Relaxed structures from a DFT study of Co on Ga's site at the threading screw (c-type) dislocation in GaN (P63mc)

They can include metastable forms and reference structures, such as a clean host or a free molecule. Learned potentials proposed many of the starting structures, and made any amorphous part.

The defect in the dipole's cell (CoGa335N336, charge +2), relaxed in r2SCAN:
672
Lattice="17.5781 -19.2567 2.5678 20.6375 19.2567 -2.5087 0 0 10.3674" pbc="T T T"
N 15.375 13.3 -1.376
N 16.965 10.536 -1.333
N 23.311 10.563 -1.31
N 24.89 13.331 -1.296
N 20.136 10.553 -1.244
N 18.539 13.316 -1.183
N 21.715 13.326 -1.161
N 23.283 16.095 -0.989
Ga 13.755 8.697 -0.908
Ga 26.521 8.729 -0.902
N 20.104 16.087 -0.943
Ga 15.347 11.45 -0.789
Ga 15.356 5.953 -0.656
Ga 24.929 5.984 -0.693
Ga 16.946 8.704 -0.68
Ga 23.331 8.727 -0.676
Ga 24.921 11.476 -0.74
Ga 20.138 8.717 -0.601
Ga 18.535 11.461 -0.615
Ga 21.728 11.47 -0.6
Ga 16.93 14.208 -0.561
Ga 18.55 5.963 -0.512
Ga 21.74 5.976 -0.52
Ga 20.121 14.214 -0.457
Ga 23.314 14.221 -0.511
Ga 23.343 3.239 -0.354
Ga 16.969 3.214 -0.33
Ga 20.159 3.222 -0.284
N 4.244 3.238 -0.243
Ga 18.508 16.958 -0.234
Ga 21.693 16.965 -0.222
Ga 12.201 0.483 0.023
Ga 15.395 0.47 -0.013
Ga 18.587 0.47 -0.001
Ga 21.777 0.481 0.007
Ga 24.957 0.514 -0.021
N 32.798 3.213 -0.007
N 7.489 3.225 0.074
N 9.24 0.416 0.219
Ga 2.622 2.288 0.237
Ga 23.398 -2.265 0.394
Ga 5.814 2.287 0.37
Ga 34.447 2.264 0.381
N 28.267 -3.204 0.526
Ga 13.826 -2.281 0.467
N 9.052 5.945 0.514
N 31.225 5.968 0.456
N 29.574 3.221 0.617
Ga 26.596 -2.278 0.667
Ga 31.243 2.27 0.652
N 10.62 8.701 0.707
N 29.655 8.733 0.719
N 29.793 -5.964 0.832
Ga 24.982 -5.022 0.799
N 8.941 -3.144 0.773
N 10.736 3.212 0.837
Ga 32.867 5.025 0.837
N 7.425 -5.923 0.91
Ga 12.242 -5.027 0.892
Ga 10.631 -2.266 0.931
Ga 9.04 2.395 0.892
Ga 7.389 5.035 0.884
N 28.062 5.971 0.907
N 12.224 5.943 0.98
N 13.794 8.696 1.047
Ga 10.649 -7.772 1.127
Ga 26.565 -7.792 1.095
N 26.484 8.734 1.054
Ga 28.15 -5.031 1.221
N 31.38 -3.178 1.178
Ga 8.984 7.779 1.16
N 15.388 11.443 1.165
N 24.896 11.498 1.216
N 5.808 -3.163 1.317
N 26.489 3.186 1.315
Ga 29.707 5.036 1.293
N 15.377 5.92 1.301
N 24.905 5.958 1.262
N 16.966 8.689 1.274
N 23.314 8.723 1.278
N 18.55 11.467 1.339
Ga 9.059 -4.993 1.353
N 13.803 3.136 1.442
Ga 10.585 5.035 1.406
N 18.557 5.933 1.443
N 21.735 5.946 1.434
N 20.14 8.708 1.353
N 21.722 11.483 1.354
N 16.968 14.228 1.394
N 23.303 14.254 1.444
Ga 7.474 -7.772 1.486
Ga 29.74 -7.802 1.463
N 34.506 -3.168 1.532
Ga 12.166 7.789 1.546
Ga 28.113 7.809 1.527
N 20.131 14.24 1.497
Ga 29.732 -2.283 1.585
N 28.284 0.266 1.605
N 16.979 3.164 1.627
N 23.341 3.179 1.602
Ga 31.328 -5.05 1.71
N 7.161 -0.375 1.681
N 20.163 3.177 1.672
Ga 13.757 10.534 1.659
Ga 26.519 10.567 1.705
N 18.535 16.996 1.72
N 21.705 17.003 1.732
Ga 5.869 -5.035 1.78
N 4.159 -0.39 1.816
Ga 28.118 2.292 1.763
Ga 26.531 5.066 1.795
Ga 15.351 7.783 1.844
Ga 24.929 7.813 1.835
Ga 7.387 -2.261 1.894
N 1.012 -0.408 1.856
N 32.855 -0.383 1.873
N 36.05 -0.409 1.923
N 15.414 0.394 1.942
N 24.999 0.404 1.94
Ga 13.758 5.031 1.872
Ga 16.951 10.528 1.898
Ga 23.33 10.56 1.92
Ga 15.366 13.255 1.858
Ga 24.921 13.316 1.931
N 29.533 -0.329 1.953
N 12.238 0.291 1.971
N 18.598 0.417 1.955
N 21.792 0.422 1.965
Ga 18.548 7.791 1.996
Ga 21.739 7.805 1.994
Ga 20.138 10.548 1.987
Ga 18.538 13.288 2.047
Ga 12.233 2.228 2.06
Ga 16.957 5.042 2.096
Ga 23.342 5.06 2.071
Ga 21.727 13.303 2.068
Ga 4.237 -2.282 2.191
Ga 32.897 -2.302 2.176
N 2.615 2.35 2.193
Ga 20.151 5.051 2.156
Ga 23.311 16.055 2.237
N 15.385 -16.032 2.302
N 18.602 -16.025 2.252
N 17.019 -2.336 2.27
N 20.214 -2.326 2.259
Ga 8.799 0.345 2.317
Ga 15.391 2.289 2.314
Ga 24.943 2.314 2.265
N 34.433 2.34 2.34
N 5.802 2.372 2.32
Ga 20.119 16.043 2.284
N 13.835 -2.361 2.418
N 23.421 -2.325 2.352
Ga 18.573 2.3 2.391
Ga 21.758 2.308 2.388
N 16.997 -13.291 2.498
N 20.21 -13.287 2.511
N 18.615 -5.07 2.48
N 21.815 -5.063 2.537
N 13.786 -13.292 2.643
N 18.607 -10.55 2.602
N 17.01 -7.812 2.622
N 20.214 -7.807 2.615
N 15.419 -5.079 2.573
N 26.65 -2.361 2.63
Ga 2.59 0.462 2.594
Ga 5.709 0.469 2.6
N 31.222 2.406 2.632
N 23.425 -13.293 2.697
N 15.401 -10.553 2.674
N 21.816 -10.549 2.686
Ga 13.85 -0.463 2.741
Ga 17.013 -0.453 2.692
Ga 20.192 -0.446 2.697
Ga 23.375 -0.435 2.73
Ga 34.472 0.442 2.69
Ga 31.365 0.531 2.692
Ga 37.644 0.454 2.668
Ga 17.005 -16.974 2.801
N 13.811 -7.815 2.782
N 23.414 -7.803 2.761
N 12.231 -5.091 2.843
N 25.011 -5.056 2.754
Ga 26.535 -0.463 2.776
N 7.422 5.054 2.838
N 32.842 5.075 2.792
N 25.016 -10.554 2.925
N 12.198 -10.537 2.895
N 10.682 -2.423 2.887
N 8.962 2.261 2.856
Ga 18.619 -3.202 2.973
Ga 21.803 -3.192 3.017
Ga 4.194 3.212 2.984
Ga 15.413 -14.227 3.119
Ga 18.602 -14.221 3.059
N 10.608 -7.771 3.084
N 26.602 -7.802 3.05
Ga 15.448 -3.211 3.055
Ga 10.717 -0.541 3.09
N 9.031 7.766 3.118
Ga 21.788 -14.22 3.152
Ga 17.014 -11.471 3.231
Ga 20.199 -11.466 3.239
Ga 17.029 -5.962 3.195
Ga 20.208 -5.953 3.181
N 28.2 -5.067 3.179
Ga 24.991 -3.182 3.21
Ga 32.871 3.2 3.215
Ga 15.43 -8.721 3.331
Ga 18.613 -8.713 3.252
Ga 21.795 -8.709 3.325
Ga 23.387 -5.948 3.319
N 9.008 -4.996 3.313
Ga 12.309 -3.246 3.348
Ga 7.371 3.179 3.284
N 29.632 5.028 3.252
Ga 13.826 -11.469 3.376
Ga 23.382 -11.469 3.408
N 7.431 -7.754 3.444
N 29.785 -7.803 3.42
Ga 13.855 -5.976 3.369
N 10.628 4.974 3.365
Ga 24.972 -8.715 3.548
N 29.918 -2.491 3.517
N 12.205 7.755 3.504
N 28.067 7.796 3.484
Ga 12.239 -8.705 3.556
Ga 26.552 -5.961 3.628
N 13.787 10.532 3.615
Ga 10.649 -11.463 3.665
Ga 10.655 -5.939 3.713
N 31.409 -5.085 3.662
N 5.84 -4.982 3.738
N 27.968 2.211 3.719
Ga 8.976 5.929 3.738
Ga 31.287 5.946 3.683
N 26.485 10.566 3.661
Ga 28.18 -3.248 3.757
Ga 29.632 3.201 3.835
N 13.799 4.989 3.829
N 26.469 5.033 3.75
N 15.378 7.767 3.799
N 24.897 7.8 3.789
N 15.365 13.312 3.811
Ga 9.061 -8.694 3.887
Ga 28.148 -8.718 3.883
N 7.427 -2.182 3.853
N 18.553 7.782 3.949
N 21.726 7.795 3.947
Ga 10.572 8.699 3.934
Ga 29.701 8.721 3.947
N 16.96 10.541 3.852
N 20.134 10.556 3.94
N 23.31 10.564 3.874
N 24.89 13.331 3.888
Ga 9.074 -3.181 3.972
N 12.242 2.181 4.006
Ga 10.569 3.149 4.008
N 16.971 5.013 4.05
N 23.31 5.037 4.024
N 18.535 13.32 4.002
N 21.713 13.327 4.023
Ga 29.747 -5.979 4.058
Ga 7.472 -5.935 4.138
N 32.968 -2.272 4.126
N 4.249 -2.235 4.147
N 20.144 5.027 4.109
Ga 28.108 5.975 4.138
Ga 29.741 -0.722 4.159
N 24.879 2.275 4.216
Ga 12.16 5.938 4.207
N 20.102 16.088 4.241
N 23.283 16.095 4.195
N 15.389 2.249 4.268
N 18.566 2.265 4.345
N 21.735 2.274 4.341
Ga 13.752 8.701 4.275
Ga 26.52 8.729 4.283
Ga 31.38 -3.312 4.441
Ga 15.342 11.457 4.395
Ga 24.921 11.476 4.445
Ga 5.883 -3.186 4.539
N 2.643 0.499 4.547
N 5.864 0.522 4.537
Ga 26.514 3.243 4.526
Ga 15.352 5.954 4.527
Ga 24.925 5.986 4.492
Ga 16.943 8.707 4.503
Ga 23.329 8.728 4.508
N 16.984 -0.489 4.648
N 31.294 0.394 4.648
N 34.481 0.48 4.644
N 37.663 0.491 4.623
Ga 20.136 8.72 4.583
Ga 18.533 11.463 4.569
Ga 21.727 11.471 4.584
Ga 16.925 14.213 4.624
N 13.781 -0.505 4.699
N 20.167 -0.481 4.652
N 23.325 -0.476 4.684
N 26.399 -0.477 4.719
Ga 13.757 3.208 4.659
Ga 18.547 5.966 4.672
Ga 21.736 5.98 4.663
Ga 20.119 14.215 4.728
Ga 23.313 14.221 4.673
N 16.998 -16.917 4.758
Ga 34.517 -3.231 4.759
Ga 23.33 3.246 4.828
N 18.604 -3.225 4.928
Ga 7.507 -0.439 4.91
Ga 28.008 0.51 4.885
N 4.252 3.234 4.942
Ga 16.963 3.216 4.853
Ga 20.15 3.227 4.9
N 18.601 -14.176 5.013
N 15.397 -3.23 5.012
N 21.809 -3.221 4.973
Ga 4.25 -0.456 5.045
Ga 18.504 16.959 4.951
Ga 21.692 16.965 4.962
N 15.4 -14.182 5.074
N 21.801 -14.17 5.106
N 17.007 -5.966 5.15
N 20.215 -5.963 5.135
Ga 1.048 -0.461 5.085
Ga 32.89 -0.509 5.091
N 10.499 -0.429 5.079
N 17.005 -11.443 5.184
N 20.209 -11.439 5.193
N 18.611 -8.703 5.205
N 25.018 -3.216 5.168
Ga 36.078 -0.474 5.151
Ga 12.215 0.476 5.184
Ga 15.395 0.47 5.166
Ga 18.576 0.472 5.183
Ga 21.743 0.485 5.195
Ga 24.88 0.523 5.183
N 32.806 3.21 5.174
N 13.802 -11.444 5.331
N 15.405 -8.705 5.286
N 21.816 -8.705 5.279
N 13.799 -5.964 5.326
N 23.421 -5.963 5.276
N 12.18 -3.215 5.311
N 7.498 3.223 5.259
N 23.411 -11.452 5.362
Ga 2.628 2.287 5.42
Ga 15.411 -16.059 5.527
Ga 18.595 -16.05 5.48
N 12.198 -8.701 5.513
N 25.016 -8.718 5.504
Ga 17.013 -2.283 5.499
Ga 20.197 -2.278 5.487
N 9.306 0.32 5.463
N 10.605 -11.464 5.622
N 26.617 -5.956 5.585
Ga 23.378 -2.263 5.574
Ga 5.825 2.281 5.55
Ga 34.457 2.262 5.563
N 31.228 5.965 5.64
Ga 17.008 -13.302 5.727
Ga 20.191 -13.296 5.74
N 10.591 -5.935 5.672
Ga 18.612 -5.035 5.71
N 28.234 -3.158 5.715
Ga 13.834 -2.284 5.651
N 9.051 5.949 5.698
Ga 18.606 -10.545 5.832
N 9.018 -8.698 5.844
N 28.196 -8.727 5.841
Ga 20.204 -7.788 5.846
Ga 15.429 -5.039 5.803
Ga 21.797 -5.029 5.766
Ga 26.544 -2.231 5.833
Ga 31.254 2.26 5.822
N 29.573 3.206 5.787
Ga 13.829 -13.301 5.869
Ga 23.373 -13.303 5.925
Ga 15.422 -10.547 5.904
Ga 21.791 -10.544 5.915
Ga 17.019 -7.792 5.853
N 10.619 8.705 5.89
N 29.655 8.734 5.903
Ga 13.834 -7.794 6.013
Ga 23.388 -7.787 5.991
N 29.783 -5.95 6.014
Ga 24.975 -5.02 5.984
N 8.955 -3.149 5.953
N 10.732 3.214 6.007
Ga 32.871 5.023 6.02
Ga 12.237 -10.545 6.123
N 7.427 -5.923 6.095
Ga 12.248 -5.034 6.076
Ga 10.652 -2.272 6.086
Ga 9.049 2.396 6.066
Ga 7.392 5.034 6.068
N 28.066 5.968 6.092
Ga 24.976 -10.554 6.152
N 12.223 5.945 6.164
N 13.793 8.701 6.23
N 26.486 8.735 6.238
Ga 10.649 -7.773 6.311
Ga 26.564 -7.786 6.278
Ga 8.984 7.782 6.343
N 15.382 11.456 6.349
Ga 28.142 -5.004 6.395
N 31.336 -3.145 6.383
N 24.906 5.957 6.446
N 24.897 11.5 6.4
Ga 9.063 -4.994 6.536
N 5.81 -3.163 6.499
N 26.503 3.178 6.487
Ga 29.712 5.027 6.468
N 15.377 5.924 6.484
N 16.964 8.694 6.457
N 20.139 8.71 6.537
N 23.314 8.723 6.462
N 18.548 11.472 6.523
N 21.721 11.484 6.538
Ga 29.735 -7.792 6.646
N 13.805 3.144 6.62
Ga 10.583 5.036 6.583
N 18.557 5.935 6.627
N 21.735 5.948 6.618
N 16.961 14.237 6.578
N 23.301 14.255 6.628
Ga 7.475 -7.772 6.67
N 34.498 -3.162 6.716
Ga 12.165 7.791 6.729
Ga 28.115 7.807 6.711
N 20.127 14.242 6.681
Ga 29.698 -2.19 6.787
N 16.979 3.167 6.81
N 23.343 3.183 6.785
Ga 13.755 10.538 6.842
Ga 31.312 -5.034 6.893
N 7.171 -0.377 6.871
N 28.218 0.393 6.859
N 20.163 3.178 6.856
Ga 26.52 10.568 6.888
N 18.526 16.999 6.904
N 21.699 17.004 6.916
Ga 5.87 -5.035 6.964
N 1.013 -0.408 7.04
N 4.161 -0.392 6.995
Ga 28.141 2.328 6.989
Ga 26.532 5.061 6.972
Ga 15.351 7.787 7.027
Ga 24.931 7.813 7.018
Ga 15.355 13.27 7.038
Ga 7.394 -2.274 7.074
N 32.853 -0.368 7.064
N 36.05 -0.408 7.11
N 12.247 0.319 7.148
N 15.414 0.4 7.124
N 18.596 0.418 7.14
Ga 13.76 5.036 7.055
Ga 16.947 10.534 7.081
Ga 23.33 10.562 7.103
Ga 24.921 13.319 7.115
N 21.789 0.424 7.154
N 24.999 0.418 7.152
Ga 12.23 2.253 7.237
Ga 18.546 7.794 7.179
Ga 21.739 7.807 7.178
Ga 20.136 10.55 7.17
Ga 18.532 13.293 7.23
N 29.469 -0.255 7.288
Ga 16.958 5.044 7.279
Ga 20.151 5.053 7.34
Ga 23.342 5.062 7.255
Ga 21.724 13.304 7.252
N 18.608 -16.024 7.435
Ga 4.237 -2.283 7.376
N 20.211 -2.324 7.443
Ga 32.887 -2.288 7.357
N 2.619 2.349 7.376
Ga 24.949 2.324 7.45
Ga 23.308 16.057 7.421
N 15.392 -16.031 7.485
N 17.016 -2.333 7.455
N 23.414 -2.318 7.532
Ga 8.778 0.358 7.494
Ga 15.39 2.294 7.498
N 34.44 2.343 7.523
N 5.809 2.371 7.5
Ga 20.112 16.046 7.468
N 13.831 -2.349 7.605
Ga 18.573 2.301 7.575
Ga 21.761 2.31 7.572
N 16.999 -13.29 7.681
N 20.213 -13.287 7.695
N 18.614 -5.069 7.664
N 21.814 -5.06 7.721
N 13.787 -13.292 7.826
N 18.608 -10.549 7.786
N 17.009 -7.81 7.806
N 20.214 -7.806 7.799
N 15.415 -5.075 7.757
N 26.636 -2.29 7.818
Ga 2.59 0.461 7.778
Ga 5.701 0.47 7.784
N 31.236 2.42 7.807
N 23.427 -13.294 7.883
N 15.4 -10.55 7.858
N 21.817 -10.547 7.87
N 23.415 -7.797 7.946
N 25.013 -5.037 7.94
Ga 13.859 -0.453 7.929
Ga 17.014 -0.451 7.877
Ga 20.193 -0.444 7.883
Ga 23.388 -0.429 7.912
Ga 26.636 -0.367 7.932
Ga 34.468 0.446 7.876
Ga 31.347 0.545 7.875
Ga 37.644 0.454 7.853
Ga 17.011 -16.974 7.985
N 13.808 -7.808 7.967
N 12.222 -5.073 8.03
N 8.979 2.226 8.036
N 7.432 5.038 8.021
N 32.847 5.08 7.976
N 25.016 -10.551 8.108
N 12.197 -10.536 8.079
N 10.666 -2.361 8.055
Ga 18.604 -14.221 8.242
N 26.602 -7.795 8.234
Ga 15.445 -3.207 8.24
Ga 18.618 -3.2 8.156
Ga 21.803 -3.188 8.2
Ga 4.198 3.21 8.167
Ga 15.415 -14.226 8.302
Ga 21.791 -14.222 8.336
N 10.607 -7.765 8.268
Ga 10.808 -0.498 8.263
N 9.032 7.761 8.302
Ga 17.014 -11.47 8.415
Ga 20.2 -11.466 8.423
Ga 18.613 -8.712 8.436
Ga 17.026 -5.959 8.379
Ga 20.208 -5.951 8.365
N 28.197 -5.049 8.353
Ga 24.997 -3.155 8.385
Ga 32.88 3.205 8.398
N 29.637 5.031 8.43
Ga 15.428 -8.717 8.515
Ga 21.797 -8.707 8.509
Ga 23.391 -5.939 8.502
N 9.009 -4.977 8.498
Ga 12.296 -3.226 8.524
Ga 7.374 3.164 8.477
N 10.631 4.971 8.547
Ga 13.826 -11.468 8.559
Ga 23.383 -11.468 8.592
N 29.782 -7.793 8.603
N 7.432 -7.749 8.628
Ga 13.849 -5.967 8.554
Ga 12.237 -8.703 8.74
Ga 24.973 -8.711 8.731
N 12.206 7.753 8.687
N 28.069 7.796 8.668
Ga 10.649 -11.464 8.848
Ga 26.553 -5.952 8.807
N 31.391 -5.054 8.842
N 29.868 -2.386 8.763
N 13.792 10.526 8.798
N 26.485 10.566 8.844
Ga 10.651 -5.932 8.898
N 5.84 -4.975 8.922
Ga 28.163 -3.234 8.928
N 27.996 2.222 8.942
N 26.472 5.032 8.928
Ga 8.98 5.925 8.924
Ga 31.29 5.951 8.865
N 7.422 -2.159 9.034
Ga 29.654 3.211 9.028
N 13.803 4.989 9.013
N 15.381 7.764 8.983
N 24.899 7.799 8.973
Ga 9.061 -8.692 9.071
Ga 28.148 -8.714 9.067
N 18.556 7.779 9.132
N 21.728 7.792 9.131
Ga 10.573 8.696 9.118
Ga 29.702 8.722 9.13
Ga 29.741 -5.968 9.243
Ga 9.062 -3.161 9.166
N 12.257 2.188 9.186
Ga 10.609 3.166 9.231
N 16.974 5.011 9.234
N 23.315 5.032 9.209
Ga 7.472 -5.929 9.322
N 32.954 -2.251 9.304
N 4.245 -2.231 9.331
Ga 29.609 -0.583 9.332
N 20.148 5.023 9.293
Ga 28.11 5.974 9.319
N 24.901 2.274 9.404
Ga 12.165 5.94 9.392
N 15.394 2.248 9.451
N 18.572 2.263 9.529
N 21.748 2.271 9.526
Ga 31.356 -3.276 9.612
Ga 5.882 -3.177 9.726
N 2.63 0.5 9.731
N 5.833 0.535 9.715
Ga 26.531 3.249 9.723
N 16.987 -0.487 9.832
N 20.189 -0.48 9.838
N 31.205 0.426 9.849
N 34.442 0.482 9.831
N 37.647 0.491 9.807
Ga 13.766 3.208 9.848
N 17.001 -16.917 9.942
Ga 34.502 -3.22 9.942
N 13.769 -0.498 9.884
N 23.386 -0.477 9.868
N 26.594 -0.469 9.941
N 18.608 -3.222 10.112
Ga 7.472 -0.404 10.114
N 18.604 -14.176 10.197
N 15.393 -3.225 10.195
N 21.822 -3.217 10.158
Ga 4.237 -0.452 10.233
N 10.429 -0.351 10.221
Co 27.938 0.698 10.203
N 15.403 -14.18 10.258
N 21.804 -14.172 10.29
N 17.007 -5.963 10.333
N 20.218 -5.961 10.319
N 25.043 -3.207 10.349
Ga 1.036 -0.461 10.268
Ga 32.834 -0.499 10.274
Ga 36.054 -0.471 10.332
N 17.006 -11.441 10.368
N 20.21 -11.44 10.376
N 18.611 -8.702 10.389
N 23.415 -11.458 10.546
N 13.803 -11.441 10.514
N 15.404 -8.702 10.469
N 21.819 -8.706 10.463
N 13.794 -5.957 10.509
N 23.427 -5.96 10.459
N 12.159 -3.197 10.486
Ga 15.415 -16.057 10.711
Ga 18.597 -16.05 10.663
N 12.198 -8.698 10.696
N 25.017 -8.721 10.687
Ga 17.013 -2.283 10.683
Ga 20.205 -2.277 10.671
N 10.607 -11.46 10.805
N 26.622 -5.963 10.767
Ga 17.011 -13.301 10.91
Ga 20.193 -13.296 10.924
N 10.587 -5.932 10.856
Ga 18.614 -5.034 10.893
Ga 21.801 -5.028 10.95
Ga 18.607 -10.544 11.016
N 9.018 -8.696 11.027
N 28.197 -8.731 11.024
Ga 17.019 -7.79 11.036
Ga 20.206 -7.788 11.029
Ga 15.428 -5.037 10.987
Ga 13.832 -13.298 11.053
Ga 23.379 -13.31 11.108
Ga 15.423 -10.545 11.088
Ga 21.794 -10.546 11.099
Ga 13.832 -7.79 11.196
Ga 23.39 -7.787 11.174
Ga 24.977 -10.557 11.336
Ga 12.238 -10.543 11.307
